First-principles data

NiCuAl2 [P4/mmm] (-3% biaxial strain in the (110) plane) was studied in MACE-MPA-0 (machine-learned potential), where its softest optical mode frequency at q = 0 (negative if unstable) equals 133.3 cm-1.
ZnAl2S4 [Fd-3m] was studied in r2SCAN meta-GGA, where its softest optical mode frequency at q = 0 (negative if unstable) equals 126.3 cm-1.